Computed values

[a mean-field microkinetic model on r²SCAN+rVV10//rev-vdW-DF2 (worse than guessing on published processes)] thermal (plasma-free) ALD of Ir on Ir(111), IrCl3 + NH3 chemistry, doses: 10 Pa for 2 s then 100 Pa for 10 s, with 5 s purges (remark: this model missed its lab check; no growth of Ir; that may be false, as this functional puts deposition too far uphill): net Ir deposition per ALD cycle at 100 °C = 0.00 atoms/nm²